First-principles data

Q: What does r2SCAN+rVV10 give for monoclinic (P21/c) ZrO2 with Zn on 9.38% of the cation sites and compensating vacancies on 4.69% of the O sites (stress-free, one quasi-random Zr29Zn3O61 cell)?
A: The effective coordination number of Zn is 5.3, the mean bond length of Zn is 2.101 Å, the effective coordination number of Zr is 6.5, the mean bond length of Zr is 2.131 Å, the effective coordination number of O is 3.4 and the mean bond length of O is 2.130 Å.

Q: What does r2SCAN+rVV10 give for wurtzite ZnO with La on 8.33% of the cation sites and compensating vacancies on 4.17% of the cation sites (stress-free, one quasi-random Zn42La4O48 cell)?
A: The effective coordination number of Zn is 4.0, the mean bond length of Zn is 1.970 Å, the effective coordination number of La is 4.7, the mean bond length of La is 2.360 Å, the effective coordination number of O is 3.6 and the mean bond length of O is 1.979 Å.

Q: What does r2SCAN+rVV10 give for wurtzite ZnO alloyed with Li and Y at 16.7% and 16.7% of the cation sites, respectively (fully relaxed, single Zn32Li8Y8O48 SQS)?
A: The effective coordination number of Zn is 3.9, the mean bond length of Zn is 1.973 Å, the effective coordination number of Li is 3.8, the mean bond length of Li is 1.979 Å, the effective coordination number of Y is 4.4 and the mean bond length of Y is 2.176 Å.

Q: What does r2SCAN+rVV10 give for halite-type ZnO with beryllium replacing 4.17% of the host cations (fully relaxed, single Zn46Be2O48 SQS)?
A: The effective coordination number of Zn is 5.9, the mean bond length of Zn is 2.122 Å, the effective coordination number of Be is 3.0, the mean bond length of Be is 1.612 Å, the effective coordination number of O is 5.2 and the mean bond length of O is 2.058 Å.

Q: What does r2SCAN+rVV10 give for ZrO2:Zn (Pca2₁, 3.12% cation-site substitution, 1.56% of O sites vacant for charge balance) (fully relaxed, single Zr31ZnO63 SQS)?
A: The effective coordination number of Zn is 5.0, the mean bond length of Zn is 2.086 Å, the effective coordination number of Zr is 6.7, the mean bond length of Zr is 2.142 Å, the effective coordination number of O is 3.4 and the mean bond length of O is 2.140 Å.

Q: What does r2SCAN+rVV10 give for the planar-constrained layered hexagonal phase of ZnO with magnesium occupying entire c-axis columns at a cation fraction of 50% (supercell of Zn24Mg24O48, σij = 0 for all components)?
A: The effective coordination number of Zn is 4.8, the mean bond length of Zn is 2.044 Å, the effective coordination number of Mg is 4.8, the mean bond length of Mg is 2.033 Å, the effective coordination number of O is 4.8 and the mean bond length of O is 2.039 Å.

Q: What does r2SCAN+rVV10 give for wurtzite Zn0.67Mg0.33O doped with Hf (4.17% of cation sites), charge-compensated by cation vacancies (4.17% of cation sites) (fully relaxed, single Zn28Mg16Hf2O48 SQS)?
A: The effective coordination number of Zn is 4.0, the mean bond length of Zn is 1.970 Å, the effective coordination number of Mg is 4.0, the mean bond length of Mg is 1.972 Å, the effective coordination number of Hf is 4.7 and the mean bond length of Hf is 2.023 Å.

Q: What does r2SCAN+rVV10 give for P6_3mc ZnO ((0001) film, εxx = εyy = -3%)?
A: The effective coordination number of Zn is 4.0, the mean bond length of Zn is 1.948 Å, the effective coordination number of O is 4.0 and the mean bond length of O is 1.948 Å.